We ran r2SCAN meta-GGA on F10 Fr4 Np1 [I4/m] and found that its distance to the next valence band of its spin is 0.00 eV and its distance to the valence top of the other spin is 0.02 eV.
When Cu1 F5 Zn1 [C2/c] is calculated with r2SCAN meta-GGA, the distance to the next valence band of its spin is 0.25 eV.